DFT results

## SnGe3Si2N8 (Pm), +1.5% uniaxial strain along [100]
PBE results
remark: doubtful: the result may have an error that comes from the set-up or the analysis
longest distance from N to its first shell of neighbours: 2.015 Å

## ordered W0.5Mo0.5N (Imm2), -1% [010] uniaxial strain
PBEsol results
longest distance from N to its first shell of neighbours: 2.172 Å
mean transverse strain: 0.284 %

## ordered Sc0.6In0.4N (Immm)
LDA results
longest distance from N to its first shell of neighbours: 2.300 Å

## Cd2Co3N2Ni3 (Pmmm), +3% [100] uniaxial strain
PBEsol results
longest distance from N to its first shell of neighbours: 1.921 Å
mean transverse strain: -0.832 %

## ordered Ge0.5Si2.5N4 (Pm), under biaxial strain of +1.5% in the (001) plane
PBEsol results
longest distance from N to its first shell of neighbours: 1.844 Å
strain normal to the (001) plane: -1.125 %

## B7InN8 (Amm2), external pressure of 2 GPa
rev-vdW-DF2 results
longest distance from N to its first shell of neighbours: 1.571 Å
change in volume: -4.607 %

## ordered Hf0.5Zr0.25Ti0.25N (Pmm2), under biaxial strain of +2% in the (001) plane
PBE results
longest distance from N to its first shell of neighbours: 2.314 Å
strain normal to the (001) plane: -1.315 %

## Ti3MoN2 (Imm2)
r2SCAN results
longest distance from N to its first shell of neighbours: 2.091 Å